Calculated properties

Formula & Symmetry & System & Functional & Remark & Result \\
\hline
monoclinic Au1 Pd4 Sn1 & C2/m & (110) slab, film thickness 7.1 Å & r2SCAN+D3(BJ)+SOC & - & workfunction 4.73 eV \\
orthorhombic Hf2 Mo1 N6 Nb3 & Amm2 & - & PET-OMAD-S (machine-learned potential) & - & heat of formation -1.36 eV per atom \\
monoclinic Cu5 Ge1 & C2/m & - & HSE12s & - & calculated band-gap energy 0.00 eV \\
orthorhombic Au1 Nb5 & Cmmm & (100) slab, film thickness 4.6 Å & vdW-DF3-opt1 & - & density of states N(E) averaged over approximately E_F ± 0.2 eV 1.176 states/eV per atom \\
tetragonal Au1 Cu2 Zn1 & P4/mmm & neutral V(Cu), 32 atoms per supercell & r2SCAN+SOC & - & density of states N(E) averaged over approximately E_F ± 0.4 eV 0.293 states/eV per atom \\
tetragonal As2 Cs1 Ru2 & I4/mmm & (101) slab, film thickness 3.9 Å & hybrid DFT (HSE06) & doubtful & density of states N(E) averaged over approximately E_F ± 0.2 eV 0.421 states/eV per atom \\
orthorhombic O6 Ti2 V1 & Pnnm & (100) slab, film thickness 7.0 Å & HSE12s & - & net magnetization 0.11 Bohr magnetons per atom \\
monoclinic B2 F8 Mg1 & C2/m & two-dimensional structure, 1 monolayer & r2SCAN+D3(BJ) & - & mean nearest-neighbour distance 1.442 Å; unit-cell parameter b 8.070 Å \\
orthorhombic CaZrO3 & Pnma & - & DD-r2SCANH & - & median optical transition energy E_med 10.94 eV \\
tetragonal ordered MgS0.5Se0.5 & I-42d & (110) slab, film thickness 6.1 Å & DFT (r2SCAN) & - & ionization potential (IP) 6.16 eV \\
tetragonal As1 Cu3 Se4 & I-42m & Ta(Cu) (site 2 of 2), 1 of 15 replaced & r2SCAN+SOC & doubtful: it includes the strain energy of another functional's geometry & substitution energy E_sub -0.63 eV \\
tetragonal Ca2 Cu1 Fe1 O3 Se1 & P4/nmm & - & DFT-PBEsol & - & calculated band-gap energy 0.00 eV \\
orthorhombic Ag2 Cu7 & Immm & (110) slab, film thickness 8.4 Å & r2SCAN+SOC & - & workfunction 4.63 eV \\
trigonal Pb1 S1 Sc6 Sn1 & P3m1 & - & LDA (VWN) & - & density of states N(E) averaged over approximately E_F ± 0.4 eV 1.167 states/eV per atom \\
tetragonal Hf1 Si1 Ti1 & P4/nmm & (101) slab, film thickness 9.9 Å & rev-vdW-DF2 & - & density of states N(E) averaged over approximately E_F ± 0.2 eV 1.223 states/eV per atom \\
tetragonal Si2 Ta1 Ti2 & P4/mbm & - & OFR2 & doubtful: it includes the strain energy of another functional's geometry & heat of formation -0.75 eV per atom \\
monoclinic C7 Hf4 Zr3 & Cm & - & DFT (r2SCAN) & - & density of states N(E) averaged over approximately E_F ± 0.4 eV 0.133 states/eV per atom \\
Nb2RuSi2 & P4/mbm & (100) surface, 9.1 Å film & DFT (r2SCAN) & - & calculated band-gap energy 0.00 eV \\
orthorhombic Au4 Ba2 Sb1 Sn3 & C222 & In(Au) (site 1 of 3), 1 of 12 replaced & hybrid DFT (HSE06) & doubtful & substitution energy E_sub 0.05 eV \\
rhombohedral La4 O12 Ti3 & R-3 & Bi(Ti) (site 2 of 2), 1 of 6 replaced & DFT (r2SCAN) & doubtful: two programs disagree under PBEsol & substitution energy E_sub 8.65 eV \\
monoclinic As1 Ga2 In1 Sb2 & Cm & (010) slab, film thickness 6.5 Å & HSEsol & - & calculated band-gap energy 0.66 eV \\
rhombohedral Al3 As5 B2 & R3m & (11-20) slab, film thickness 7.5 Å & rev-vdW-DF2 & doubtful: it includes the strain energy of another functional's geometry & specific surface energy 0.70 J m⁻² \\
CoNi2Sn4 & R-3m & Mn substituting for Ni, 1 in 8 & DFT-PBEsol & - & lattice parameter along the a axis 4.062 Å; unit-cell edge length c 26.48 Å; average nearest-neighbor distance at the 8-coordinate dopant site 2.657 Å; change in cell volume per atom 0.774 % \\
monoclinic Rh1 Sb1 Se4 & C2/m & two-dimensional structure, 3-layer & rVV10 & - & energy of cleavage 0.46 J m⁻² \\
rhombohedral Ba1 Pt1 Sr1 Zn1 & R3m & neutral Ba(Sr), 28-atom supercell, referenced to the pure elements & hybrid DFT (HSE06) & doubtful: it includes the strain energy of another functional's geometry & formation energy E_f 0.04 eV \\
BaAuSn & Imm2 & (100) surface, 4.9 Å film & r2SCAN+SOC & doubtful: it includes the strain energy of another functional's geometry & specific surface energy 0.63 J m⁻² \\
PtNi2Ge4 & R-3m & - & PET-OMat-S (machine-learned potential) & - & bulk elastic modulus 124 GPa \\
tetragonal H1 K2 Rb1 Te1 & P4/mmm & - & PET-OMat-S (machine-learned potential) & - & C44 5.50 GPa; polycrystalline Poisson's ratio ν (Hill average) 0.255 \\
rhombohedral Pt6 Si1 Y2 & R-3m & (0001) slab, film thickness 11.5 Å & DFT-PBEsol & doubtful & workfunction 5.00 eV \\
YRuO3 & Pnma & (001) surface, 7.7 Å film & DFT-PBEsol & - & density of states N(E) averaged over approximately E_F ± 0.2 eV 0.629 states/eV per atom; spin polarisation in the vicinity of the Fermi level -8.23 %; maximum local spin moment 1.365 μ_B \\
monoclinic ordered SnSe0.75S0.25Te & Cm & - & r2SCAN+rVV10 & - & heat of formation -0.28 eV per atom \\
orthorhombic Hf1 N2 Zn1 & Fdd2 & - & DFT (r2SCAN) & - & strong-absorption onset (α = 10 μm⁻¹) 3.875 eV; optical reflectance for 589 nm light 20.35 %; index of refraction at 589 nm 2.644; imaginary refractive index (589 nm) 0.000; index of refraction at 193 nm 2.563; imaginary refractive index (193 nm) 2.055 \\